Simulation summary

The band of the O-H stretch of weakly hydrogen-bonded OH bonded to Si (one mode per cell) on α-cristobalite SiO2(101) surface with 2.4 trimethylsiloxy and 2.4 OH groups per nm² (A_cell = 1.6 nm²) was studied in r2SCAN+rVV10 (remark: not checked against measurements; one of several forms of this termination), where its IIR per cell (E ⊥ surface) equals 19 km/mol.
The band of the antisymmetric deformation of GeH3 bonded to Si (2 modes per cell) at the reacting site after the step GeH4(g) → GeH3* + H* (at an adatom and the nearest rest atom (bare Si and bare Si)) on clean Si(111)-2×2 with adatoms (A_cell = 1.5 nm²) was studied in DFT (PBEsol) (remark: not checked against measurements; the product may have lower forms), where its IIR per cell (E ⊥ surface) equals 0.0 km/mol.
Within DFT (PBEsol), the band of the symmetric N-H stretch of weakly hydrogen-bonded NH2 bonded to Hf and Si (one mode per cell) at the reacting site after the step N-H* + Hf(OMe)4 → N-Hf(OMe)3* + MeOH on β-phase Si3N4 (0001) surface with areal densities of 6.0 NH2/nm² and 6.0 NH/nm² (A_cell = 1.5 nm²) (remark: not checked against measurements; the product may have lower forms) is found to have an IIR per cell (E ⊥ surface) of 0.2 km/mol.